| Formula | Space group | Theory | Remark | Largest atomic magnetic moment [μB] | Volume magnetization μ_0M [T] | Absolute DOS spin polarization at E_F [%] | E(lowest non-FM order) − E(FM) [meV per magnetic atom] |
|---|---|---|---|---|---|---|---|
| VCr3Ca4O16 | C222 | r2SCAN+U | the magnetic order is undecided | 0.22 | 0.04 | 99 | 0.0 |